DFT results

## In4AsP3 (space group P-43m), Bi on P's site, an ordered alloy
DD-RSH-CAM results
distance from the Bi atom to its nearest neighbour, In (charge 0): 2.79 Å
displacement of the Bi atom from the lattice site (charge 0): 0.01 Å